Simulation summary

fluorinated wurtzite ZnO(10-10) with 11.9 F per nm², surface O atom (bonded to H and 2 Zn; 1.9 Å below the adsorbate-free surface's top heavy atom) beside reacted hexafluoroacetylacetone (enol) (split into C5HF6O2 (on Zn) and H (on O)), coverage 0.75 per nm²; HSE06 ΔSCF on r2SCAN+rVV10 geometries (remark: its lab check passed, but had no case like this; the surface is metastable, as it has a lower form; other products may be lower); O 1s binding energy (referenced to the vacuum level of the adsorbate-free surface, calibrated to one measured line): 538.88 eV; O 1s binding energy shift relative to the substrate peak: 1.63 eV
Ta2N [P-31m], point defect C_i, most stable site, C taken from CH4 with release of H2; RPBE on rescaled r2SCAN geometries (remark: not checked against measurements; the lowest interstitial has a host atom off its site, which may take a high barrier to reach; in the undisturbed crystal it would dissolve less, bind to vacancies more strongly and perhaps move faster); solution energy without ZPE correction: 1.21 eV; dissolution energy with r2SCAN zero-point correction: 0.69 eV